Q: What does transition-state theory on ωB97M-V//r2SCAN+rVV10 give for the reaction Si-H* + GaMe3 → Si-GaMe2* + CH4 (ligand exchange on a hydrogen-ended surface) on Si(100)-(2×1)-H with singly H-terminated dimer atoms (1.18 nm² cell) (remark: not checked against measurements)?
A: The log10 of the gas-surface reaction rate in s⁻¹ per free site at a reactant gas pressure of 1 Torr and 100 °C is -12.5, the log10 of the gas-surface reaction rate in s⁻¹ per free site at a reactant gas pressure of 1 Torr and 200 °C is -9.8, the log10 of the gas-surface reaction rate in s⁻¹ per free site at a reactant gas pressure of 1 Torr and 300 °C is -8.0, the log10 of the gas-surface reaction rate in s⁻¹ per free site at a reactant gas pressure of 1 Torr and 400 °C is -6.7, the log10 k_ads→TS (k in s⁻¹) at 100 °C is -6.0 and the log10 k_ads→TS (k in s⁻¹) at 200 °C is -2.1.

Task: estimate the transition-state theory on ωB97M-V//r2SCAN+rVV10 with a CCSD(T) cluster correction result for the reaction O-Si(nPr)Cl2* + H2O → O-Si(nPr)Cl(OH)* + HCl (co-reactant's ligand exchange; following O-H* + Si(nPr)Cl3 → O-Si(nPr)Cl2* + HCl; the grafted Si is bonded to one O of the surface) on OH-terminated α-cristobalite SiO2(101), 4.9 single SiOH/nm² (1.63 nm² cell) (remark: r2SCAN+rVV10 missed its lab check on barriers).
Answer: log10 of the gas-surface reaction rate in s⁻¹ per free site at a reactant gas pressure of 1 Torr and 100 °C -1.7, log10 of the gas-surface reaction rate in s⁻¹ per free site at a reactant gas pressure of 1 Torr and 200 °C -1.0, log10 of the gas-surface reaction rate in s⁻¹ per free site at a reactant gas pressure of 1 Torr and 300 °C -0.5, log10 of the gas-surface reaction rate in s⁻¹ per free site at a reactant gas pressure of 1 Torr and 400 °C -0.2, log10 k_ads→TS (k in s⁻¹) at 100 °C 2.7 and log10 k_ads→TS (k in s⁻¹) at 200 °C 4.6